r2SCAN predicts that the Co4Fe3Si(100) surface (space group I4/mmm, no. 139) has a surface energy per unit area of 2.48 J m-2.